DFT (PBEsol) run on AuTh2N2 (I4/mmm) finished: lowest plasma frequency of any direction = 1.26 eV, highest plasma frequency of any direction = 4.03 eV, root-mean-square Fermi velocity = 4.98 10⁵ m/s, resistivity times mean free path = 22.3 10⁻¹⁶ Ω m², resistivity times mean free path, along the best axis = 15.6 10⁻¹⁶ Ω m², resistivity times mean free path, along the worst axis = 146.5 10⁻¹⁶ Ω m²
DFT (PBE) run on LiCu2Si (No. 225) finished: lowest plasma frequency of any direction = 7.58 eV, highest plasma frequency of any direction = 7.58 eV, root-mean-square Fermi velocity = 10.64 10⁵ m/s, resistivity times mean free path = 9.2 10⁻¹⁶ Ω m², resistivity times mean free path, along the best axis = 9.2 10⁻¹⁶ Ω m², resistivity times mean free path, along the worst axis = 9.2 10⁻¹⁶ Ω m²
DFT (PBE) run on inverse Heusler Fe2RhGe finished: lowest plasma frequency of any direction = 4.36 eV, highest plasma frequency of any direction = 4.36 eV, root-mean-square Fermi velocity = 4.86 10⁵ m/s, resistivity times mean free path = 13.9 10⁻¹⁶ Ω m², resistivity times mean free path, along the best axis = 13.9 10⁻¹⁶ Ω m², resistivity times mean free path, along the worst axis = 13.9 10⁻¹⁶ Ω m²
r2SCAN+rVV10 run on LaCuSb2 (No. 129) finished: lowest plasma frequency of any direction = 1.52 eV, highest plasma frequency of any direction = 5.84 eV, root-mean-square Fermi velocity = 7.91 10⁵ m/s, resistivity times mean free path = 21.0 10⁻¹⁶ Ω m², resistivity times mean free path, along the best axis = 15.2 10⁻¹⁶ Ω m², resistivity times mean free path, along the worst axis = 90.4 10⁻¹⁶ Ω m²
r2SCAN+rVV10 run on La2Al2I (No. 187) finished: lowest plasma frequency of any direction = 1.17 eV, highest plasma frequency of any direction = 3.45 eV, root-mean-square Fermi velocity = 4.58 10⁵ m/s, resistivity times mean free path = 27.9 10⁻¹⁶ Ω m², resistivity times mean free path, along the best axis = 20.0 10⁻¹⁶ Ω m², resistivity times mean free path, along the worst axis = 132.4 10⁻¹⁶ Ω m²
DFT (PBEsol) run on La5Ru2Bi (No. 140) finished: lowest plasma frequency of any direction = 2.00 eV, highest plasma frequency of any direction = 2.40 eV, root-mean-square Fermi velocity = 2.32 10⁵ m/s, resistivity times mean free path = 24.2 10⁻¹⁶ Ω m², resistivity times mean free path, along the best axis = 22.2 10⁻¹⁶ Ω m², resistivity times mean free path, along the worst axis = 29.3 10⁻¹⁶ Ω m²
r2SCAN meta-GGA run on CaMgPd (No. 62) finished: lowest plasma frequency of any direction = 4.12 eV, highest plasma frequency of any direction = 4.75 eV, root-mean-square Fermi velocity = 6.56 10⁵ m/s, resistivity times mean free path = 16.9 10⁻¹⁶ Ω m², resistivity times mean free path, along the best axis = 15.2 10⁻¹⁶ Ω m², resistivity times mean free path, along the worst axis = 19.7 10⁻¹⁶ Ω m²
r2SCAN meta-GGA run on Li2PtH2 (No. 71) finished: lowest plasma frequency of any direction = 0.99 eV, highest plasma frequency of any direction = 5.85 eV, root-mean-square Fermi velocity = 10.80 10⁵ m/s, resistivity times mean free path = 28.2 10⁻¹⁶ Ω m², resistivity times mean free path, along the best axis = 16.5 10⁻¹⁶ Ω m², resistivity times mean free path, along the worst axis = 524.6 10⁻¹⁶ Ω m²
DFT (PBE) run on TiVGa (No. 63) finished: lowest plasma frequency of any direction = 2.41 eV, highest plasma frequency of any direction = 2.74 eV, root-mean-square Fermi velocity = 2.04 10⁵ m/s, resistivity times mean free path = 16.6 10⁻¹⁶ Ω m², resistivity times mean free path, along the best axis = 15.2 10⁻¹⁶ Ω m², resistivity times mean free path, along the worst axis = 18.2 10⁻¹⁶ Ω m²
r2SCAN meta-GGA run on KSr2Ni3N3 (No. 47) finished: lowest plasma frequency of any direction = 0.65 eV, highest plasma frequency of any direction = 7.77 eV, root-mean-square Fermi velocity = 6.25 10⁵ m/s, resistivity times mean free path = 14.8 10⁻¹⁶ Ω m², resistivity times mean free path, along the best axis = 5.1 10⁻¹⁶ Ω m², resistivity times mean free path, along the worst axis = 715.3 10⁻¹⁶ Ω m²
DFT (PBEsol) run on Pd7Be (No. 146) finished: lowest plasma frequency of any direction = 2.01 eV, highest plasma frequency of any direction = 2.03 eV, root-mean-square Fermi velocity = 1.22 10⁵ m/s, resistivity times mean free path = 17.5 10⁻¹⁶ Ω m², resistivity times mean free path, along the best axis = 16.4 10⁻¹⁶ Ω m², resistivity times mean free path, along the worst axis = 18.1 10⁻¹⁶ Ω m²
DFT (PBEsol) run on Ni2BeSi2 (P-3m1) finished: lowest plasma frequency of any direction = 5.22 eV, highest plasma frequency of any direction = 5.32 eV, root-mean-square Fermi velocity = 7.24 10⁵ m/s, resistivity times mean free path = 13.2 10⁻¹⁶ Ω m², resistivity times mean free path, along the best axis = 12.4 10⁻¹⁶ Ω m², resistivity times mean free path, along the worst axis = 13.6 10⁻¹⁶ Ω m²